Computed values

crystal	symmetry	case	theory	remark	m_e* [m_0]
ordered GaSe0.5S0.5	P2_1/m, monoclinic	-	MS-PBEl	-	0.19
CdBi2S4	R-3m, rhombohedral	-	LDA (VWN)	-	0.21
beta-zinc pyrovanadate	-	+5.4% shear strain between [010] and [100]	HSE06	doubtful: the cells may differ in a second way, such as a distortion that only some of them made, so their differences needn't come from the stated change	1.50
GeI3F	Pnma	at 4.5 GPa	rVV10	-	0.48
BaLuCuS2Se	Cmcm, orthorhombic	-	vdW-DF2	-	0.64
Cs2KYBr6	Fm-3m	-	PBEsol	doubtful: the result may have an error that comes from the set-up or the analysis	0.74
platinum dinitride	Pa-3, cubic	-0.8% biaxial strain in the (001) plane	WC	doubtful	0.56
ordered CaSrSi0.5Ge0.5	P-4m2, tetragonal	-	AK13	doubtful	0.86
CH4N2Se	P-42_1m, tetragonal	+1% biaxial strain in the (001) plane	LDA	doubtful: the result may have an error that comes from the set-up or the analysis	1.79
ordered ScGa2Al0.5In0.5O6	C2, monoclinic	-	optB86b-vdW	-	0.34
CaLi2SiTe4	I-42m	-	HSE06	-	0.30
HfPtS4	P1, triclinic	at 3 GPa	r2SCAN+D3(BJ)	-	0.67
BSe	R-3m	at 2 GPa	HSE06+D3	-	0.32
BaF2	P63/mmc	at 16 GPa	r²SCAN	-	0.53
Ba3MoO6	C2/m	+6.75% shear strain between [100] and [010]	HSE06	doubtful	0.82
MgBi2O6	P-31m, trigonal	-	PBEsol	doubtful: the gap is so narrow that the bands may be inverted	0.13
CH3I	P2_1/c, monoclinic	-	SOGGA11	-	2.08
La2S2HF	P-6m2, hexagonal	-	rSCAN	-	0.48
Cs2CaPb2Te4	C2/m, monoclinic	-	LDA	-	0.27
Pb2Zn5S5Se2	R3m	on the lattice of Cd2Zn5S5Se2	r²SCAN	-	0.61
AlO	Imm2	-	LAK	-	0.73
Na2LiAg3C6	R32	-	LAK	-	0.42
Y2Sc2InN5	C2/m, monoclinic	-	r²SCAN	doubtful	0.36
C22H12N2O2S	P-1, triclinic	-	HSE06+D3(BJ)	doubtful	5.26
carbon diselenide	Pa-3, cubic	-	rVV10	-	1.66
aluminium nitride	R3m, rhombohedral	-	mBJ	doubtful	0.51
C10H6Cl2N2S2	P-1, triclinic	at 3 GPa	HSE06+D3(BJ)	-	0.74
Ga2AlP3	P3m1, trigonal	-	PBEsol	-	0.37
Ti5Pt4NiGe5	R3m, rhombohedral	at 3 GPa	r²SCAN	-	2.35
CdPb2Br6	R-3m	-	r²SCAN	-	0.42
Pb3Hg2S5	C2/m, monoclinic	-	mBJ	-	0.24
CdPb4Se5	I4/mmm	+2% biaxial strain in the (110) plane	rSCAN	-	0.23